{"formula": "FeNb6Rh", "sg": "Pm-3", "case": "neutral point defect Nb_{Rh}, 32-atom cell, from the pure elements", "xc": "r²SCAN+rVV10", "E_form [eV]": 1.78}
{"formula": "AuK5P2", "sg": "R-3m", "case": "(11-20) slab, 11.1 Å film", "xc": "DFT-HSE06", "VBM depth below vacuum [eV]": 2.42}
{"formula": "Ag2SiSrTe4", "sg": "I222", "xc": "vdW-DF3-opt2", "calculated occupied-unoccupied gap [eV]": 0.000}
{"formula": "Co4Fe16Ni11Pt", "sg": "Fmmm", "xc": "DFT-r2SCAN", "DOS near EF (about ±0.4 eV) [states/eV per atom]": 0.742, "spin polarization near the Fermi level [%]": -63.58, "maximum atom-resolved spin moment [μ_B]": 3.041}
{"formula": "Sr2Mn2SnO8", "sg": "C2/m", "case": "(110) surface, 15.5 Å film", "xc": "DFT-PBEsol", "E_surf [J m⁻²]": 0.80}
{"formula": "MnPt6Zn5", "sg": "Cmmm", "case": "(010) slab, 6.0 Å film", "xc": "DFT-PBEsol", "remark": "not the ground state", "magnetization M [μB/atom]": 0.38}
{"formula": "manganese monoboride", "sg": "Cmcm", "case": "(001) slab, 8.8 Å film", "xc": "r²SCAN+rVV10", "magnetization M [μB/atom]": 1.14}
{"formula": "calcium titanium oxide", "sg": "Imma", "case": "neutral point defect V_{O} (3-fold site), 40-atom cell, from the pure elements", "xc": "SCAN+rVV10", "remark": "doubtful: it includes the strain energy of another functional's geometry", "E_form [eV]": 6.18}
{"formula": "Co10InNi2Rh3", "sg": "Pm", "xc": "DFT-PBEsol", "magnetization M [μB/atom]": 1.20}
{"formula": "C7Sn", "sg": "P-43m", "xc": "DFT-r2SCAN", "electron band mass [m0]": 0.46}
{"formula": "Pd5Sn", "sg": "C2/m", "case": "(010) slab, 8.0 Å film", "xc": "DFT-HSE06", "calculated E_gap [eV]": 0.00}
{"formula": "D019 Ti3In", "sg": "P63/mmc", "case": "Zr substituting for In, 25% Zr", "xc": "DFT-r2SCAN", "DOS near EF (about ±0.4 eV) [states/eV per atom]": 1.108}
{"formula": "dinickel silicide", "sg": "Pmmn", "xc": "PBEsol+DMFT", "long-time d-shell moment in the paramagnet (maximum over sites) [μ_B]": 0.038, "max. instantaneous d moment [μ_B]": 0.978}
{"formula": "GaAl4As5", "sg": "I-4m2", "case": "(100) surface, 8.0 Å film", "xc": "DFT-PBEsol", "VBM depth below vacuum [eV]": 5.31}
{"formula": "Pd12Ag3Cu", "sg": "P4/mmm", "case": "neutral Ag vacancy (site 1 of 2), 32-atom cell, from the pure elements", "xc": "DFT-PBEsol", "E_form [eV]": 1.64}
{"formula": "Ca2GePt2", "sg": "Fdd2", "case": "neutral point defect V_{Pt}, 30-atom cell, from the pure elements", "xc": "PET-OMAD-S (machine-learned potential)", "E_form [eV]": 1.99}
{"formula": "SnTa3", "sg": "Pm-3n", "case": "point defect Y_{Ta}, 1 in 24", "xc": "DFT-r2SCAN", "unit cell dimension a [angstrom]": 5.323, "average distance from the impurity site to the 14 nearest atoms [angstrom]": 3.168, "lattice volume change on a per-atom basis [%]": 1.720}
{"formula": "Al3La2SiZn4", "sg": "C222", "case": "point defect Mg_{Zn} (site 2 of 3), 1 in 12", "xc": "DFT-HSE06", "substitutional energy [eV]": 0.55}
{"formula": "Al2CdO6Sn", "sg": "P-3m1", "case": "point defect Ag_{Cd}, 1 in 4", "xc": "DFT (LDA)", "remark": "doubtful", "total spin magnetic moment of the cell [μ_B]": 0.202, "maximum atom-resolved spin moment [μ_B]": 0.082}
{"formula": "Al6C3N2", "sg": "R-3m", "case": "Ga substituting for Al (next to 3 C), 1 in 24", "xc": "PET-OMat-S (machine-learned potential)", "substitutional energy [eV]": 1.21}
{"formula": "CaRuNiSi2", "sg": "I-4m2", "case": "(100) surface, 4.0 Å film", "xc": "DFT-HSE06", "WF [eV]": 4.25}
{"formula": "A15 AuNb3", "case": "point defect Sc_{Au}, 1 in 8", "xc": "DFT-r2SCAN", "DOS near EF (about ±0.4 eV) [states/eV per atom]": 1.105}
{"formula": "As5BGa2In2", "sg": "I-4m2", "case": "(100) slab, 7.9 Å film", "xc": "DFT-PBEsol", "E_vac − E_CBM [eV]": 4.48}
{"formula": "Hf2MoN2Ti", "sg": "Amm2", "xc": "DFT-r2SCAN", "unit cell dimension a [angstrom]": 3.159, "unit-cell parameter b [angstrom]": 7.484, "unit-cell parameter c [angstrom]": 6.962, "ρ [g/cc]": 10.67, "avg. NN distance rNN [angstrom]": 2.096, "shortest interatomic distance [angstrom]": 2.034}